Calculated properties

In2Al3N4P (space group I-4m2), on the lattice of Ga2Al3N4P by r²SCAN => avg. NN distance rNN 1.962 Å, ⟨dNN⟩ (In site, 2-fold coordination) 2.094 Å